{"compound": "La2BiScSe6", "space_group": "Fm-3m", "system": "pressure: 1 GPa", "method": "CHGNet 0.3.0 (machine-learned potential)", "volume per atom [Å³/atom]": 28.3}
{"compound": "TiCoNiAl", "space_group": "P4_222", "method": "PBEsol+SOC", "N(E) within ~0.4 eV of EF [states/eV per atom]": 0.848}